Formula & Space group & System & Method & Remark & Substitution energy [eV] \\
\hline
LaPt₄Pd intermetallic & P6̄m2, #187 & Li_Pd defect, 1 in every 6 substituted & r2SCAN+SOC & doubtful: it includes the strain energy of another functional's geometry & -0.49 \\
ZrNi₆Al intermetallic & P4/mmm, #123 & Zn_Ni defect (next to 4 Al and 8 Ni), 1 in every 24 substituted & DFT-r2SCAN & - & -0.34 \\
CaMgPd2Si2 & P-3m1 & Au substituting for Pd, 1 in 18 & DFT-HSE06 & - & 0.78 \\
Pt₅PbSi (platinum lead silicide) & P4/mmm, #123 & As_Si defect, 1 in every 4 substituted & DFT-PBEsol & - & 1.79 \\
Ga₇P₄As₃ & Cm, #8 & Ge_As defect (site 2 of 3), 1 in every 9 substituted & PET-OMat-S (machine-learned potential) & - & 1.13 \\
Cu3Au-type PdCu₃ & - & vanadium replacing palladium, 1 in every 8 substituted & AM05 & doubtful: it includes the strain energy of another functional's geometry & 1.52 \\
V₂AlC MAX phase & P6₃/mmc, #194 & Zr_V defect, 1 in every 16 substituted & DFT-PBEsol & - & 0.54 \\
In8P4As3Sb & P3m1 & Se substituting for As (site 3 of 3), 1 in 9 & DFT-HSE06 & - & 0.25 \\
ScAu₂AgGa₂ intermetallic & P3̄m1, #164 & Hf_Sc defect, 1 in every 6 substituted & DFT-PBEsol & - & 0.84 \\
TiO & P-62m & Pt substituting for Ti (6-fold site), 1 in 18 & optB88-vdW & doubtful: it includes the strain energy of another functional's geometry & 6.37 \\
2H-NbS₂ & P6₃/mmc, #194 & Ge_S defect, 1 in every 16 substituted & rVV10 & - & 2.14 \\
L12 VCo₃ & - & Au_Co defect, 1 in every 24 substituted & DFT-HSE06 & - & 0.93 \\
Ni₆SnSe₂ (nickel tin selenide) & Cm, #8 & Bi_Sn defect, 1 in every 4 substituted & DFT-PBEsol & - & 1.54 \\
Mg₃Pt₄Zn intermetallic & C2/m, #12 & Ca_Mg defect (next to 8 Pt and 4 Zn), 1 in every 12 substituted & DFT-PBEsol & - & 0.65 \\
Pb₇SnS₈ (lead tin sulfide) & I4/mmm, #139 & Ag_Pb defect (site 1 of 2), 1 in every 14 substituted & r2SCAN+rVV10 & doubtful & 1.38 \\
Ga5AlAs5Sb & Cm & Bi substituting for Sb, 1 in 4 & DFT-PBEsol & - & 0.55 \\